Calculated properties

vdW-DF-cx run on tetragonal Y2RuNi3P4 (space group P-4m2, tetragonal), Sb_P defect (site 2 of 3), 1 in every 16 substituted finished: D(E) averaged from about 0.4 eV below to about 0.4 eV above E_F = 0.461 states/eV per atom
HSE06 run on tetragonal Hf5Te4 (space group I4/m, tetragonal), Ag_Hf defect (13-fold site), 1 in every 15 substituted finished: substitution energy = 1.60 eV
PBEsol run on CdZn4S4Se (space group I-4m2) finished: bulk modulus = 72 GPa
optB88-vdW run on tetragonal MgGa3 (space group I4/mmm, tetragonal), Li_Ga defect (site 1 of 2), with 3.7% lithium finished: D(E) averaged from about 0.4 eV below to about 0.4 eV above E_F = 0.364 states/eV per atom
MACE-MPA-0 (machine-learned potential) run on tetragonal ZrRuIr2 (space group P4/mmm, tetragonal) finished: volume = 15.8 Å³ per atom
SOGGA11 run on cubic K2MnF6, Sr_K defect, 1 in every 8 substituted finished: calculated widest band gap in the vicinity of the Fermi level = 2.016 eV, calculated E_LUMO − E_HOMO = 0.000 eV
HSE12s run on monoclinic La6BiSe5 (space group C2/m, monoclinic), (010) face, 19.5 Å thick film finished: electron work function = 2.26 eV
r²SCAN+rVV10 run on hexagonal CaPd12 (space group P6/mmm, hexagonal), Co_Pd defect (10-fold site), 1 in every 36 substituted (remark: doubtful) finished: total spin moment per cell = 7.28 Bohr magnetons
vdW-DF2 run on hexagonal La3TiBi5 (space group P63/mcm, hexagonal) finished: D(E) averaged from about 0.4 eV below to about 0.4 eV above E_F = 0.521 states/eV per atom
r²SCAN run on rhombohedral MnBi2GeS6 (space group R3, rhombohedral), Cd_Bi defect (site 1 of 2), 1 in every 6 substituted (remark: not the ground state; doubtful: the run may have ended in a false, metastable or unconverged electronic or spin state) finished: a = 6.650 Å, length of lattice vector c = 17.36 Å, ΔV_atom/V_atom = -2.866 %
HSE06 run on trigonal Ba2MgF6 (space group P-3m1, trigonal), (10-10) face, 19.9 Å thick film finished: calculated bandgap energy = 6.72 eV
r²SCAN run on Sc2Ir (space group Fd-3m), W substituting for Sc (6-fold site), 1 in 16 finished: a = 12.24 Å, mean distance between the dopant and its 6 nearest neighbours = 2.602 Å, ΔV_atom/V_atom = -0.850 %